First-principles data

TiGe3C4 (R3m) by DFT (PBEsol) -> ΔEf 0.29 eV per atom